First-principles data

A surface Ga atom (bonded to 4 O; 0.1 Å below the adsorbate-free surface's top heavy atom; one of 2 alike) beside reacted B2H6 (split into B2H5 (on O) and H (on Ga)) on bare β-Ga2O3(010) (coverage 0.73 per nm²) was studied in r2SCAN ΔSCF on r2SCAN+rVV10 geometries (remark: its lab check passed, but had no case like this; the surface is metastable, as it has a lower form; its calibration, in a metal, may not carry over; other products may be lower), where its E<sub>B</sub>(Ga 2p3/2) (adsorbate-free surface E<sub>vac</sub> = 0, calibrated to one experimental line) equals 1123.23 eV. Within PBEsol ΔSCF on r2SCAN+rVV10 geometries, a surface Ga atom (bonded to 3 N, and to O of the adsorbate; 0.1 Å below the adsorbate-free surface's top heavy atom) beside adsorbed atomic O on bare GaN(10-10) (coverage 1.01 per nm²) (remark: its lab check passed, but had no case like this; its calibration, in a metal, may not carry over) is found to have an E<sub>B</sub>(Ga 2p3/2) (adsorbate-free surface E<sub>vac</sub> = 0, calibrated to one experimental line) of 1121.90 eV.